{"compound": "(10-10)-oriented Nb2CoNi3 surface", "space_group": "P63/mmc", "system": "4.1 Å thick", "method": "HSE06", "remark": "doubtful", "work function [eV]": 3.9}
{"compound": "KRuO3", "space_group": "R-3m", "system": "Fe on the Ru site, 1-in-8 replacement", "method": "r²SCAN", "remark": "doubtful", "substitution energy [eV]": -0.4}
{"compound": "CaPdRuGe2", "space_group": "I-4m2", "system": "In on the Pd site, 1-in-5 replacement", "method": "PBEsol", "density of states within about 0.4 eV of the Fermi level [states/eV per atom]": 0.495}
{"compound": "chalcopyrite silver aluminum telluride", "system": "As on the Te site, 1-in-16 replacement", "experimental value": "undoped AgAlTe2 (I-42d): band gap = 2.27 eV", "method": "HSE12", "calculated widest gap near the Fermi level [eV]": 1.595, "calculated gap between filled and empty levels [eV]": 0.717, "net spin moment of the cell [μB]": 1, "largest spin moment on one atom [μB]": 0.325}
{"compound": "NiCO5", "space_group": "P1", "system": "neutral O interstitial, 35-atom cell", "method": "LDA+U", "remark": "doubtful: a missing or small moment may come from starting with too little spin, or none", "calculated widest gap near the Fermi level [eV]": 0.428, "calculated gap between filled and empty levels [eV]": 0.428}
{"compound": "ordered NiRuCo2Si1.5Ge0.5", "space_group": "Pm", "method": "r²SCAN", "density of states within about 0.4 eV of the Fermi level [states/eV per atom]": 0.599, "spin polarisation near the Fermi level [%]": -23.93, "largest spin moment on one atom [μB]": 1.397, "energy of mixing from Ru4Co4Si3Ge and Ni4Co4Si3Ge in the Pm structure [meV/atom]": -20.29}
{"compound": "ZrCo4P2", "space_group": "P42/mnm", "method": "PBEsol", "elastic constant C13 [GPa]": 170.5, "elastic constant C33 [GPa]": 403.7, "elastic constant C44 [GPa]": 128.9, "largest spin moment on one atom [μB]": 0.250, "Poisson's ratio (Hill average)": 0.295, "longitudinal speed of sound in a polycrystal [km/s]": 7.062}
{"compound": "Pt4NiAg", "space_group": "P4/mmm", "system": "(110) surface, 5.8 Å film", "method": "HSE03", "net magnetic moment [μB/atom]": 0.4}
{"compound": "La2Cu2O5", "space_group": "Pbam", "system": "Hf on the Cu site, 1-in-8 replacement", "method": "AM05", "remark": "doubtful: it includes the strain energy of another functional's geometry", "substitution energy [eV]": -6.7}
{"compound": "(110)-oriented strontium zirconate surface", "space_group": "C2/c", "system": "11.1 Å thick", "method": "r²SCAN", "electron affinity [eV]": 2.1}
{"compound": "MgPtPdAg", "space_group": "Pmmm", "system": "neutral Mg-on-Pt antisite, 32-atom cell, from the pure elements", "method": "r²SCAN", "formation energy [eV]": -0.2}
{"compound": "(110)-oriented TiIrCuAl surface", "space_group": "F-43m", "system": "8.5 Å thick", "method": "r²SCAN", "mean distance to the nearest neighbour [Å]": 2.551, "distance between the film's outermost nuclei [Å]": 6.508, "shortest distance between two atoms [Å]": 2.478}
{"compound": "YSc3Al4N8", "space_group": "Cm", "system": "neutral O in an interstitial position, supercell of 48 atoms", "method": "r²SCAN", "largest shift of a host atom [Å]": 0.691}
{"compound": "Ta3Mo5", "space_group": "R3m", "system": "neutral Ta vacancy (next to 4 Mo and 4 Ta), supercell of 32 atoms", "method": "r2SCAN+SOC", "density of states within about 0.4 eV of the Fermi level [states/eV per atom]": 0.648}
{"compound": "Ba4Ta2O9", "space_group": "P63/m", "system": "H on the O site (5-fold site), 1-in-18 replacement", "method": "HSE06", "substitution energy [eV]": 5.4}
{"compound": "(100)-oriented ZrNiSi surface", "space_group": "Imm2", "system": "5.9 Å thick", "method": "PBEsol", "surface energy [J/m2]": 2.4}
{"compound": "Ba2PdAuAl4", "space_group": "Amm2", "system": "neutral Ba vacancy (19-fold site), supercell of 32 atoms", "method": "r²SCAN", "density of states within about 0.4 eV of the Fermi level [states/eV per atom]": 0.464}
{"compound": "Cd3STe2", "space_group": "Imm2", "method": "HSE06", "formation energy [eV/atom]": -0.6}
{"compound": "TaNb7AsP7", "space_group": "P2", "system": "neutral Nb vacancy (site 5 of 5), 32-atom cell", "method": "r²SCAN", "mean outward shift of the defect site's first shell of neighbours [Å]": 0.001, "largest shift of a host atom [Å]": 0.051}
{"compound": "TiMnIrZn", "space_group": "F-43m", "method": "HSE06", "density of states within about 0.2 eV of the Fermi level [states/eV per atom]": 0.244, "spin polarisation near the Fermi level [%]": 95.69, "largest spin moment on one atom [μB]": 4.236}
{"compound": "Ta4InC2P", "space_group": "P-6m2", "system": "neutral Ta vacancy (site 2 of 2), relative to the pure elements, supercell of 32 atoms", "method": "PET-MAD-S 1.6 (machine-learned potential)", "formation energy [eV]": 2.5}
{"compound": "A15 iron", "method": "r²SCAN", "lattice constant a [Å]": 4.578}
{"compound": "Zr2PtSi2", "space_group": "Immm", "method": "PET-MAD-S 1.6 (machine-learned potential)", "formation energy [eV/atom]": -1.1}
{"compound": "KLaSiS4", "space_group": "P21", "system": "Ca on the K site, 1-in-4 replacement", "method": "r²SCAN", "substitution energy [eV]": 0.8}